First-principles data

crystal & system & method & remark & result \\
\hline
non-crystalline SiO$_2$ with 4.1 surface OH groups per square nanometer & reaction O-H* + Ru(EtCp)2 → O-Ru(EtCp)* + EtCpH (Ru(EtCp)2 = bis(ethylcyclopentadienyl)ruthenium) at a full inhibitor layer of 1,3-diisopropylimidazol-2-ylidene (bound by IiPr + H* → C9H17N2*; 0.7 per nm²), in-plane cell area 1.45 nm², pressure of the gas 10 Pa & transition-state theory on r2SCAN+rVV10 & not checked against measurements; one patch of a glass that a learned potential made; the product can fall back, so it assumes a further step that takes 1 s; the slab has a lower form; with estimated vibrations & log10 of the net rate per site in s⁻¹ at 150 °C, ignoring competing reactions -16.4; log10 of the net rate per site in s⁻¹ at 250 °C, ignoring competing reactions -16.0; log10 of the net rate per site in s⁻¹ at 350 °C, ignoring competing reactions -14.6 \\
clean ruthenium (0001) surface & reaction Ru(chd)(CO)3 → C9H7O3Ru* + H* (by C-H scission; Ru(chd)(CO)3 = tricarbonyl(1,3-cyclohexadiene)ruthenium) at a full inhibitor layer of acetic acid (bound by AcOH → C2H3O2* + ½ H2; 7.6 per nm²), in-plane cell area 1.57 nm², pressure of the gas 10 Pa & transition-state theory on rev-vdW-DF2//r2SCAN+rVV10 & not checked against measurements; a surface atom is drawn up, over an unknown barrier; from a constrained structure, not a true saddle; the final products' energy is unknown; the inhibitors move aside, over an unknown barrier; with estimated vibrations & log10 of the net rate per site in s⁻¹ at 150 °C, ignoring competing reactions -70.9; log10 of the net rate per site in s⁻¹ at 250 °C, ignoring competing reactions -58.1; log10 of the net rate per site in s⁻¹ at 350 °C, ignoring competing reactions -49.4 \\
bare W(110) & reaction Zr(NMe2)4 → C8H23N4Zr* + H* (by C-H scission; Zr(NMe2)4 = tetrakis(dimethylamido)zirconium) at a full inhibitor layer of bis(dimethylamino)dimethylsilane (bound by SiMe2(NMe2)2 → SiC4H12N* + C2H6N*; 1.3 per nm²), 1.48 nm² cell, gas at 10 Pa & transition-state theory on optB88-vdW//r2SCAN+rVV10 & not checked against measurements; assumes that the H is carried off; other bonds change too; with estimated vibrations & log10 of the net rate per site in s⁻¹ at 150 °C, ignoring competing reactions -14.7; log10 of the net rate per site in s⁻¹ at 250 °C, ignoring competing reactions -13.2; log10 of the net rate per site in s⁻¹ at 350 °C, ignoring competing reactions -12.2 \\
amorphous HfO2 with 6.7 OH per nm² & reaction PhSH → SPh* + H* (by S-H scission; PhSH = benzenethiol), 1.19 nm² cell, gas at 10 Pa & transition-state theory on r2SCAN+rVV10 & this method missed its lab check on sticking probabilities; one patch of a glass that a learned potential made; the product can fall back, so it assumes a further step that takes 1 s; with estimated vibrations & log10 of the net rate per site in s⁻¹ at 150 °C, ignoring competing reactions -2.1; log10 of the net rate per site in s⁻¹ at 250 °C, ignoring competing reactions -4.4; log10 of the net rate per site in s⁻¹ at 350 °C, ignoring competing reactions -5.9; log10 of the net rate per site in s⁻¹ at 450 °C, ignoring competing reactions -7.0 \\
non-crystalline Al$_2$O$_3$ with 7.2 surface OH groups per square nanometer & reaction [C5H7O2]* + MoO2Cl2 → Cl* + [C5H7O2]MoO2Cl* at a full inhibitor layer of acetylacetone (enol) (bound by Hacac + OH* → C5H7O2* + H2O; 3.6 per nm²), in-plane cell area 1.11 nm², pressure of the gas 10 Pa & transition-state theory on rev-vdW-DF2//r2SCAN+rVV10 & not checked against measurements; a product has no bond to the surface, and might desorb; from a constrained structure, not a true saddle; one patch of a glass that a learned potential made; the product can fall back, so it assumes a further step that takes 1 s; the slab has a lower form; with estimated vibrations & log10 of the net rate per site in s⁻¹ at 250 °C, ignoring competing reactions -9.9; log10 of the net rate per site in s⁻¹ at 400 °C, ignoring competing reactions -7.8; log10 of the net rate per site in s⁻¹ at 550 °C, ignoring competing reactions -7.0 \\
a-MoO$_3$ with 4.1 OH/nm² (Mo native oxide model) & reaction MoCl5 → MoCl4* + Cl* at a full inhibitor layer of ethanol (bound by EtOH + OH* → C2H5O* + H2O; 3.4 per nm²), less one molecule per cell,, in-plane cell area 1.46 nm², pressure of the gas 10 Pa & transition-state theory on optB88-vdW//r2SCAN+rVV10 & not checked against measurements; from a constrained structure, not a true saddle; one patch of a glass that a learned potential made; the product can fall back, so it assumes a further step that takes 1 s; the top may be a constrained point on the way into the layer; with estimated vibrations & log10 of the net rate per site in s⁻¹ at 250 °C, ignoring competing reactions 0.7; log10 of the net rate per site in s⁻¹ at 400 °C, ignoring competing reactions -2.4; log10 of the net rate per site in s⁻¹ at 550 °C, ignoring competing reactions -4.6 \\
bare TiN(100) & reaction Mo(NtBu)2(NMe2)2 → Mo(NtBu)2(NMe2)* + NMe2* (Mo(NtBu)2(NMe2)2 = bis(tert-butylimido)bis(dimethylamido)molybdenum) at a full inhibitor layer of ethanol (bound by EtOH → C2H5O* + ½ H2; 6.7 per nm²), 1.78 nm² cell, gas at 10 Pa & transition-state theory on optB88-vdW//r2SCAN+rVV10 & not checked against measurements; from a constrained structure, not a true saddle; the final products' energy is unknown; with estimated vibrations & log10 of the net rate per site in s⁻¹ at 150 °C, ignoring competing reactions -46.7; log10 of the net rate per site in s⁻¹ at 250 °C, ignoring competing reactions -39.2; log10 of the net rate per site in s⁻¹ at 350 °C, ignoring competing reactions -34.1 \\
β-Si$_3$N$_4$(0001) surface terminated with 6.0 OH nm⁻² and 6.0 NH nm⁻² & reaction O-H* + HfCl4 → O-HfCl3* + HCl at a full inhibitor layer of (dimethylamino)trimethylsilane (bound by SiMe3(NMe2) + H* → SiC3H9* + C2H7N; 2.0 per nm²), in-plane cell area 1.50 nm², pressure of the gas 10 Pa & transition-state theory on HSE06-D3(BJ)//r2SCAN+rVV10 & not checked against measurements; from a constrained structure, not a true saddle; the slab has a lower form; with estimated vibrations & log10 of the net rate per site in s⁻¹ at 150 °C, ignoring competing reactions -10.7; log10 of the net rate per site in s⁻¹ at 250 °C, ignoring competing reactions -8.9; log10 of the net rate per site in s⁻¹ at 350 °C, ignoring competing reactions -7.6 \\